When a neutral Bi vacancy (site 2 of 2) in CsRbMg2Bi2 (P4mm) (48-atom cell) is calculated with r2SCAN meta-GGA, the average outward displacement of the defect's nearest neighbors is -0.044 Å and the maximum displacement of a host atom from its unrelaxed position is 0.182 Å. When the (110) surface of TaW5 (C2/m) (9.0 Å film) is calculated with DFT (PBEsol), the density of electronic states g(E) within roughly 0.2 eV on either side of the Fermi level is 0.803 states/eV per atom. When the (010) surface of VMo2 (Cmcm) (13.0 Å film) is calculated with HSE06 hybrid DFT, the E_vac − E_F is 4.6 eV. We ran r²SCAN+SOC on a neutral Ga vacancy (site 1 of 3) in Sr2PtZn3Ga4 (P-4m2) (30-atom cell) and found that its density of electronic states g(E) within roughly 0.4 eV on either side of the Fermi level is 0.416 states/eV per atom. We ran DFT (PBEsol) on Hf at the Y position (next to 6 S) in Y3SeS2 (P-3m1, No. 164) (1 in 12) and found that its density of electronic states g(E) within roughly 0.4 eV on either side of the Fermi level is 0.477 states/eV per atom. We ran HSE06 hybrid DFT on the (11-20) surface of TiMoAlC (P63mc, No. 186) (6.0 Å film) and found that its E_vac − E_F is 3.6 eV. We ran rVV10 on Cr at the Ge position in GeS2 (P42/nmc, No. 137) (1 in 8) (remark: doubtful: the moment doesn't fit the electron count, so bands are partly filled on this k-mesh) and found that its M_tot per cell is 0.889 μB and its largest on-site spin moment is 0.932 μB. When the (10-10) surface of Sc2Pd3Al (P-3m1, No. 164) (11.7 Å film) is calculated with r²SCAN+D3(BJ), the calculated energy band gap is 0.0 eV. When a neutral P vacancy defect in LaIr2GeP (P4/nmm, No. 129) (30-atom cell, from the pure elements) is calculated with HSE06 hybrid DFT (remark: doubtful: it includes the strain energy of another functional's geometry), the E_form is 3.4 eV. We ran DFT (PBEsol) on KTlCl4 (I41/a, No. 88) and found that its heat of formation is -1.2 eV per atom. When the (100) surface of BeZnSn2As4 (I-4, No. 82) (11.4 Å film) is calculated with DFT-LDA, the calculated energy band gap is 0.8 eV. When Sr2IrPtGa4 (Pm) is calculated with PET-OMat-S (machine-learned potential), the volume per atom is 22 Å³/atom. We ran DFT-LDA on Sb substituting for P in CaFeIrP2 (I-4m2) (1 in 10) and found that its density of electronic states g(E) within roughly 0.4 eV on either side of the Fermi level is 0.472 states/eV per atom. We ran DFT (PBEsol) on the (010) surface of In2GaP2Sb (Cm, No. 8) (8.4 Å film) and found that its ionization energy is 4.9 eV. When MgHgO2 (R-3m, No. 166) is calculated with DFT (PBEsol), the a-axis lattice constant is 3.200 Å, the c-axis lattice parameter is 17.98 Å, the crystallographic density D_x is 8.026 g/cm3, the average nearest-neighbor distance is 2.006 Å and the average distance between Mg and its 6 nearest neighbours is 2.113 Å. When a neutral S-on-Se antisite defect (site 3 of 4) in a sheet of Sn3GeS4Se4 (36-atom cell, from the pure elements) is calculated with vdW-DF-C09 (remark: doubtful: it includes the strain energy of another functional's geometry), the E_form is -0.3 eV. When a neutral Sc vacancy defect (site 1 of 2) in MgSc2HfO6 (R3, No. 146) (40-atom cell, from the pure elements) is calculated with DFT (PBEsol), the E_form is 13.2 eV. When a neutral native Rh interstitial in YRhAu2 (I4/mmm, No. 139) (36-atom cell) is calculated with optB88-vdW, the density of electronic states g(E) within roughly 0.4 eV on either side of the Fermi level is 0.451 states/eV per atom. We ran r2SCAN meta-GGA on Sb at the Ge position in Mg3CuAl3Ge2 (P31m, No. 157) (1 in 6) and found that its substitution energy E_sub is 0.4 eV. When Pd2NiIn3 (P4/mmm) is calculated with HSE06 hybrid DFT, the density of electronic states g(E) within roughly 0.4 eV on either side of the Fermi level is 0.281 states/eV per atom. When Te at the Po position in Cs2PoAt6 (Fm-3m, No. 225) (1 in 4) is calculated with r2SCAN meta-GGA, the a-axis lattice constant is 12.25 Å, the mean distance between the dopant and its 6 nearest neighbours is 3.063 Å and the lattice volume change on a per-atom basis is -0.649 %. When CdMg2Zn2O5 (C2, No. 5) is calculated with MACE-MPA-0 (machine-learned potential), the polycrystalline transverse sound velocity is 2.762 km/s and the Debye characteristic temperature from elastic data is 392.3 K. When a neutral native Ag interstitial in Ag6TeO8 (R-3, No. 148) (30-atom cell, from the pure elements) is calculated with r²SCAN+D3(BJ)-ATM, the E_form is 1.0 eV. When Ga0.5In0.5P (alloy, F-43m) is measured, the band gap is 1.9 eV (298 K, direct, disordered, lattice-matched to GaAs, spectroscopic ellipsometry). When InGaP2 (P-4m2, No. 115) is calculated with OFR2 (remark: doubtful: the cell may not be fully relaxed), the calculated width of the largest electronic gap close to E_F is 1.107 eV and the calculated highest occupied to lowest unoccupied eigenvalue gap is 1.107 eV.